Simulation summary

Compound, Symmetry, Case, Theory, Remark, Result
tetragonal hafnium silicate (HfSiO4), I4_1/amd, "(Al(Si) + H(i)) complex, charge -1, spin 1/2, about C1 symmetry, nucleus: O with 1 Si at 1.64 Å and 2 Hf at 2.15 to 2.19 Å, 2.1 Å from the atom with the most spin", DD-PBE0 on HSE06 geometries, this charge is never the stable one, a_iso(¹⁷O) -36.4 MHz; ¹⁷O anisotropic hfi parameter (A∥ − a)/2 -9.10 MHz; e²qQ/h for ¹⁷O -2.87 MHz; atomic spin population (Voronoi partitioning) 0.051 electrons
tetragonal ordered AlSb0.5As0.5, P-4m2, "point defect Cr(Al), chemically ordered alloy, elemental reservoirs (Δμ_i = 0 for all species)", HSE06, a hybrid suits this metal reservoir poorly; not checked against measurements, formation energy (E_F = E_g/2) 1.42 eV; ground-state defect charge for E_F − E_V = E_g/2 0.00 e; defect formation energy of the 0 charge state for E_F at the valence band edge 1.42 eV; defect formation energy of the -1 charge state for E_F at the valence band edge 2.21 eV
elementary step *OH → *H + *O on Rh(100), -, -, rev-vdW-DF2, this method missed its lab check, activation energy from the adsorbed reactant 0.86 eV
amorphous SiO2 with a surface OH density of 4.1 nm⁻², -, "reaction O-H* + O-Ti(C5Me5)(OMe)2* → (O)2Ti(C5Me5)(OMe)* + MeOH (later ligand exchange; following O-H* + Ti(C5Me5)(OMe)3 → O-Ti(C5Me5)(OMe)2* + MeOH; the grafted Ti is bonded to one O of the surface), A_cell = 1.45 nm²", HSE06-D3(BJ)//r2SCAN+rVV10, r2SCAN+rVV10 missed its lab check on barriers; may be largely strain; one patch of a glass that a learned potential made, activation energy 1.20 eV; reverse barrier height measured from the adsorbed product state 0.17 eV